DFT results

[r2SCAN] Heusler Co2VAl, Al and V on each other's sites, charge: 0: antisite pair formation energy (nearby sites) = 1.02 eV
[r2SCAN] trigonal C2 Ga2 Nb3 Zr1 (P3m1), Nb and Zr on each other's sites, charge: 0: antisite pair formation energy (nearby sites) = -0.17 eV
[r2SCAN] orthorhombic V2C, C and V on each other's sites, charge: 0 (remark: ends as another defect, in which an exchanged atom lies far from the site that it was given): antisite pair formation energy (nearby sites) = 7.77 eV
[r2SCAN] B19 WIr (Pmma), Ir and W on each other's sites, charge: 0: antisite pair formation energy (nearby sites) = 1.35 eV
[r2SCAN+rVV10] MgCd2Se2S (Cmc21), Cd and Mg on each other's sites, charge: 0: antisite pair formation energy (nearby sites) = 0.08 eV
[r2SCAN] ZrSi2 (Pnma), Si and Zr on each other's sites, charge: 0: antisite pair formation energy (nearby sites) = 3.80 eV
[r2SCAN] monoclinic Ga10 O20 Pd1 Sr3 (C2/m), Ga and Pd on each other's sites, charge: 0: antisite pair formation energy (nearby sites) = 0.46 eV
[r2SCAN] A15 Zr3Au, Au and Zr on each other's sites, charge: 0: antisite pair formation energy (nearby sites) = 1.71 eV
[r2SCAN+rVV10] cubic In4 S4 Sn1 (Pa-3), In and Sn on each other's sites, charge: 0: antisite pair formation energy (nearby sites) = 0.64 eV
[r2SCAN] orthorhombic Ba1 Cu1 Er1 S3 (Cmcm), Ba and Er on each other's sites, charge: 0: antisite pair formation energy (nearby sites) = 2.98 eV
[r2SCAN] B19 MoRh (Pmma), Mo and Rh on each other's sites, charge: 0: antisite pair formation energy (nearby sites) = 0.90 eV
[r2SCAN] tetragonal C1 Si3 (P-4m2), C and Si on each other's sites, charge: 0: antisite pair formation energy (nearby sites) = -1.43 eV
[r2SCAN] tetragonal Al1 N2 Ti1 (P4/mmm), Al and Ti on each other's sites, charge: 0: antisite pair formation energy (nearby sites) = -1.42 eV
[r2SCAN] BaIr4Sn6 (I-42m), Ba and Sn on each other's sites, charge: 0: antisite pair formation energy (nearby sites) = 2.96 eV
[r2SCAN+rVV10] zinc-blende ZnTe, Te and Zn on each other's sites, charge: 0: antisite pair formation energy (nearby sites) = 5.56 eV
[r2SCAN+rVV10] trigonal Cr2 Li1 Se6 Ti1 (P-3m1), Cr and Ti on each other's sites, charge: 0: antisite pair formation energy (nearby sites) = 0.02 eV
[r2SCAN] orthorhombic Cu1 Ni1 Zr1 (Cmcm), Cu and Ni on each other's sites, charge: 0: antisite pair formation energy (nearby sites) = 0.44 eV
[r2SCAN] cubic Li1 Mg2 Tl1 (Fm-3m), Li and Mg on each other's sites, charge: 0: antisite pair formation energy (nearby sites) = 0.09 eV
[r2SCAN+rVV10] CuSbAs2 (I-42d), As and Sb on each other's sites, charge: 0: antisite pair formation energy (nearby sites) = 0.26 eV
[r2SCAN] rhombohedral Mo3 S4 (R-3), Mo and S on each other's sites, charge: 0: antisite pair formation energy (nearby sites) = 5.72 eV
[r2SCAN] C15 NbCo2, Co and Nb on each other's sites, charge: 0: antisite pair formation energy (nearby sites) = 0.97 eV
[r2SCAN] monoclinic Al1 O4 Ru1 (P2_1/c), Al and Ru on each other's sites, charge: 0: antisite pair formation energy (nearby sites) = 0.35 eV
[r2SCAN] tetragonal GeO2, Ge and O on each other's sites, charge: 0 (remark: ends as another defect, in which an exchanged atom lies far from the site that it was given): antisite pair formation energy (nearby sites) = 15.89 eV
[r2SCAN+rVV10] Ga2SbAs (I-42d), As and Sb on each other's sites, charge: 0: antisite pair formation energy (nearby sites) = 0.14 eV
[r2SCAN+rVV10] tetragonal Ga4 Sb2 Sn1 Te1 (I-42m), Sb and Te on each other's sites, charge: 0: antisite pair formation energy (nearby sites) = 0.14 eV
[r2SCAN] orthorhombic In4 Ni1 Pr1 (Cmcm), In and Ni on each other's sites, charge: 0: antisite pair formation energy (nearby sites) = 1.56 eV
[r2SCAN] cubic ordered Ga0.25Al0.75As (P-43m), Al and Ga on each other's sites, charge: 0: antisite pair formation energy (nearby sites) = -0.01 eV
[r2SCAN] tetragonal Pd1 Si3 Sr1 (I4mm), Pd and Si on each other's sites, charge: 0: antisite pair formation energy (nearby sites) = 0.38 eV
[r2SCAN] trigonal Fe2 Si1 (P-3m1), Fe and Si on each other's sites, charge: 0: antisite pair formation energy (nearby sites) = 0.74 eV
[r2SCAN] YBiV2O8 (I-4m2), Bi and Y on each other's sites, charge: 0: antisite pair formation energy (nearby sites) = -0.08 eV
[r2SCAN+rVV10] monoclinic Cl9 K2 Ta3 (C2/m), K and Ta on each other's sites, charge: 0 (remark: ends as another defect, in which an exchanged atom lies far from the site that it was given): antisite pair formation energy (nearby sites) = 6.88 eV
[r2SCAN] hexagonal Al2 As2 Sr1 (P6_3/mmc), Al and As on each other's sites, charge: 0: antisite pair formation energy (nearby sites) = 3.70 eV